First-principles data

Compound; Symmetry; System; Functional; Lattice thermal conductivity in its best direction at 300 K by the Boltzmann equation in r2SCAN [W/(m K)]; Mean lattice thermal conductivity with one isotope of each element at 300 K by the Boltzmann equation in r2SCAN [W/(m K)]; Share of the heat-carrying phonons' scattering that is by four-phonon collisions at 300 K by the Boltzmann equation in r2SCAN [%]; Free path beyond which half of the heat is carried at 300 K by the Boltzmann equation in r2SCAN [nm]; Lattice thermal conductivity along a at 300 K by the Boltzmann equation in r2SCAN [W/(m K)]; Lattice thermal conductivity along b at 300 K by the Boltzmann equation in r2SCAN [W/(m K)]
BaS4Sn3; P2_1/c; temperature: 300; r²SCAN+rVV10; 0.74; 0.59; 23.4; 3.9; 0.57; 0.46